Calculated properties

crystal & space group & system & theory & remark & specific surface energy [J/m²] \\
\hline
PdIn & P213 & (001) surface, 7.8 Å film & CHGNet 0.3.0 (machine-learned potential) & - & 0.31 \\
BaPdZnAl & R3m, no. 160 & (11$\bar{2}$0) face, 8.7 Å thick & DFT (PBEsol) & - & 0.92 \\
MgCd$_{2}$ZnS$_{4}$ & R3m, no. 160 & (11$\bar{2}$0) face, 6.0 Å thick & HISS & doubtful: it includes the strain energy of another functional's geometry & 0.52 \\
CuSn2As3 & Cc & (010) surface, 12.4 Å film & DFT (LDA) & doubtful: it includes the strain energy of another functional's geometry & 0.73 \\
TaNb$_{4}$Mn$_{5}$ & P4/mmm, no. 123 & (110) face, 8.6 Å thick & DFT (PBEsol) & - & 2.94 \\
NaAgCdSe2 & P3m1 & (11-20) surface, 6.5 Å film & DFT (PBEsol) & - & 0.38 \\
VMo & Fd$\bar{3}$m, no. 227 & (110) face, 10.8 Å thick & mBEEF & doubtful: it includes the strain energy of another functional's geometry & 2.82 \\
Al5P3As2 & C2 & (100) surface, 8.8 Å film & DFT (LDA) & doubtful: it includes the strain energy of another functional's geometry & 1.53 \\